Calculations on ZrCa2O4 in I4/mmm with SevenNet-l3i5 (machine-learned potential) yield a lowest q = 0 optical phonon frequency ν_opt (minus sign if imaginary) of -139.4 1/cm.
Calculations on HfScP2 in P4/mmm with PET-OMAD-S (machine-learned potential) yield a lowest q = 0 optical phonon frequency ν_opt (minus sign if imaginary) of 118.2 1/cm.
Calculations on SnHg4SeTe4 in I4/mmm with PET-MAD-S 1.6 (machine-learned potential) yield a lowest q = 0 optical phonon frequency ν_opt (minus sign if imaginary) of -59.83 1/cm.
With MACE-MPA-0 (machine-learned potential), we obtain for Hf2TiWMoN5 in Imm2 a lowest q = 0 optical phonon frequency ν_opt (minus sign if imaginary) of -117.3 1/cm.
Calculations on Fe2YS6 in P-31m with DFT (PBEsol) yield a lowest q = 0 optical phonon frequency ν_opt (minus sign if imaginary) of -72.51 1/cm.
Calculations on Sn2BO3Br in P321 with MACE-MPA-0 (machine-learned potential) yield a lowest q = 0 optical phonon frequency ν_opt (minus sign if imaginary) of 53.20 1/cm.
With MACE-MPA-0+D3(BJ) (machine-learned potential), we obtain for USc6O12 in R-3 a lowest q = 0 optical phonon frequency ν_opt (minus sign if imaginary) of 139.1 1/cm.
With PET-OMat-S (machine-learned potential), we obtain for Ag2PbHfO4 in P-6m2 a lowest q = 0 optical phonon frequency ν_opt (minus sign if imaginary) of -145.6 1/cm.
With DFT (PBEsol), we obtain for TaMg2S3 in P-3m1 a lowest q = 0 optical phonon frequency ν_opt (minus sign if imaginary) of 110.8 1/cm.
Calculations on Cu3SO4F in P-43m with DFT (PBEsol) yield a lowest q = 0 optical phonon frequency ν_opt (minus sign if imaginary) of 15.60 1/cm.
Calculations on RuMn4Ge in Cmmm with MACE-MPA-0 (machine-learned potential) yield a lowest q = 0 optical phonon frequency ν_opt (minus sign if imaginary) of 90.57 1/cm.
Calculations on L10 NiFe (P = 2 GPa) with EAM (force field) yield a lowest q = 0 optical phonon frequency ν_opt (minus sign if imaginary) of 384.2 1/cm.
Calculations on ZnWV in P3m1 with MACE-MPA-0 (machine-learned potential) yield a lowest q = 0 optical phonon frequency ν_opt (minus sign if imaginary) of 96.73 1/cm.
Calculations on ZnPdNiLa2 in Imm2 with HSE06 hybrid DFT yield a lowest q = 0 optical phonon frequency ν_opt (minus sign if imaginary) of 73.21 1/cm.
With PET-OMat-S (machine-learned potential), we obtain for Ta2AuCuAg4Te8 in I-4m2 a lowest q = 0 optical phonon frequency ν_opt (minus sign if imaginary) of 23.52 1/cm.
Calculations on CdSn2Pb3Te6 in C2/m with MACE-MPA-0 (machine-learned potential) yield a lowest q = 0 optical phonon frequency ν_opt (minus sign if imaginary) of 21.89 1/cm.
With DFT (PBEsol), we obtain for CrMo6Ta in Cmmm a lowest q = 0 optical phonon frequency ν_opt (minus sign if imaginary) of 141.2 1/cm.
With PET-MAD-S 1.6 (machine-learned potential), we obtain for LaHg2Zn in Fm-3m a lowest q = 0 optical phonon frequency ν_opt (minus sign if imaginary) of 76.45 1/cm.
Calculations on AgInSn in F-43m with DFT-LDA yield a lowest q = 0 optical phonon frequency ν_opt (minus sign if imaginary) of 79.01 1/cm.
With MACE-MPA-0 (machine-learned potential), we obtain for FeV3Hf2 in R-3m a lowest q = 0 optical phonon frequency ν_opt (minus sign if imaginary) of 112.5 1/cm.
With SevenNet-l3i5 (machine-learned potential), we obtain for Pd3Se2 in R32 a lowest q = 0 optical phonon frequency ν_opt (minus sign if imaginary) of 80.65 1/cm.
With PET-MAD-S 1.6+D3(BJ) (machine-learned potential), we obtain for HgKPS4 in I-4 (remark: doubtful: it relaxed to a cell whose proportions differ from the given one's by over 8%) a lowest q = 0 optical phonon frequency ν_opt (minus sign if imaginary) of -38.72 1/cm.
Calculations on Ni7Mo in P-6m2 with HSE06 hybrid DFT yield a lowest q = 0 optical phonon frequency ν_opt (minus sign if imaginary) of 79.12 1/cm.
Calculations on Sc4Rh3Cu in P4/mmm with MACE-MPA-0 (machine-learned potential) yield a lowest q = 0 optical phonon frequency ν_opt (minus sign if imaginary) of 66.16 1/cm.
Calculations on PtRh2Lu3 in P4/mmm with HSE06 hybrid DFT yield a lowest q = 0 optical phonon frequency ν_opt (minus sign if imaginary) of 54.12 1/cm.
Calculations on CdFeIr2 in Fm-3m with DFT (PBEsol) yield a lowest q = 0 optical phonon frequency ν_opt (minus sign if imaginary) of 134.0 1/cm.
Calculations on W3CrC2N2 in P3m1 with DFT (PBEsol) yield a lowest q = 0 optical phonon frequency ν_opt (minus sign if imaginary) of 98.52 1/cm.
Calculations on Ta2V3Rh in R-3m with HSE06 hybrid DFT yield a lowest q = 0 optical phonon frequency ν_opt (minus sign if imaginary) of 130.2 1/cm.
Calculations on AlCo4W in F-43m with MACE-MPA-0 (machine-learned potential) yield a lowest q = 0 optical phonon frequency ν_opt (minus sign if imaginary) of -46.70 1/cm.
Calculations on AgCd2RhMg4 in R-3m with SevenNet-0 (machine-learned potential) yield a lowest q = 0 optical phonon frequency ν_opt (minus sign if imaginary) of 39.44 1/cm.
Calculations on Mn2CoPt2Fe3 in Amm2 with PET-OMat-S (machine-learned potential) yield a lowest q = 0 optical phonon frequency ν_opt (minus sign if imaginary) of 82.82 1/cm.
Calculations on BaLi2GeO4 in I-42m with MACE-MPA-0 (machine-learned potential) yield a lowest q = 0 optical phonon frequency ν_opt (minus sign if imaginary) of 135.7 1/cm.